Compound & Space group & Functional & Remark & Energy of formation [eV/atom] \\
\hline
AgAlSe2O8 & C2/m & MACE-MPA-0 (machine-learned potential) & - & -1.21 \\
Li2YScSeS3 & Pm & AM05 & - & -1.73 \\
Sr2OS & R-3m & r²SCAN & - & -2.63 \\
In5P3As2 & Imm2 & SCAN & doubtful: it includes the strain energy of another functional's geometry & -0.34 \\
CaCdZn5Se7 & R3m & GGA-PBEsol & - & -0.77 \\
Ca4SiGeO8 & F222 & HSE & - & -2.88 \\
NbPt2 & I4/mmm & GAM & - & -0.52 \\
K2HgBrCl3 & Cm & PET-OMat-S+D3(BJ) (machine-learned potential) & - & -1.59 \\
PbS2 & I4/mcm & GGA-PBEsol & - & -0.35 \\
Nb4AlC2As & P-6m2 & BEEF-vdW & - & -0.59 \\
Sr3CaAu2Sb2 & P-4m2 & DFT-LDA & - & -0.97 \\
CdSnS2 & C2/m & PET-OMat-S (machine-learned potential) & - & -0.45 \\
In2Ga5P6Sb & R3m & vdW-DF2 & doubtful: it includes the strain energy of another functional's geometry & -0.23 \\
Ga2PSb & R3m & WC & doubtful: it includes the strain energy of another functional's geometry & -0.18 \\
Ga4Al2NSb5 & P3m1 & r²SCAN & - & -0.03 \\
WHfS2Se2 & R3m & r²SCAN & doubtful: it includes the strain energy of another functional's geometry & -1.03 \\